## Ti4Ni3 (space group R-3), Mn substituting for Ti (site 1 of 3), 1 in 16
r2SCAN meta-GGA results
substitution energy E_sub: -0.9 eV

## L12 Ni3Si, (311) slab, 4.2 Å film
DFT (PBEsol) results
electronic density of states near the Fermi level (within about 0.2 eV): 1.019 states/eV per atom

## Sr5N2S2 (space group C2/m), (100) surface, 11.3 Å film
r2SCAN meta-GGA results
IP: 3.2 eV

## orthorhombic V-Zn-Hg-Ga compound VZnHgGa (space group Pmmm, #47)
HSE06 hybrid DFT results
bulk modulus K: 121 GPa

## cubic Cu3N, W on the Cu site, 1 in 24
DFT-LDA results
remark: doubtful: the moment doesn't fit the electron count, so bands are partly filled on this k-mesh
total spin magnetic moment of the cell: 1.407 Bohr magnetons
highest spin moment of any atom: 0.838 Bohr magnetons

## cubic sodium silver titanium telluride NaAg3TiTe4 (space group P-43m, #215), Mg on the Ag site, 1 in 12
r2SCAN meta-GGA results
calculated widest gap in the density of states around EF: 0.645 eV
calculated E_gap (HOMO-LUMO): 0.195 eV

## Sr4Sb2N, (100) film, about 10 Å thick (on the ordered crystal's own axes), with Bi for the outermost Sb
HSE06 hybrid DFT results
electronic density of states near the Fermi level (within about 0.2 eV): 0.801 states/eV per atom

## A15 Mo3Sn (space group Pm-3n), Ta substituting for Sn, 1 in 8
optB88-vdW results
electronic density of states near the Fermi level (within about 0.4 eV): 0.623 states/eV per atom